DFT (r2SCAN) predicts that Ba2PtSi3 (space group Fmmm) has a DOS at the Fermi level (SOC included) of 0.53 per eV per atom.